First-principles data

Crystal	Method	Average QTAIM charge of K [e]	Average QTAIM charge of Ta [e]	Average QTAIM charge of F [e]
alpha-potassium tantalum fluoride	DFT (r2SCAN)	0.92	3.28	-0.73